DFT results

Compound & Symmetry & Method & Hole mass (harmonic mean over directions) [m_e] \\
\hline
monoclinic TiZr$_{2}$S$_{5}$Se & #8 & TM & 0.306 \\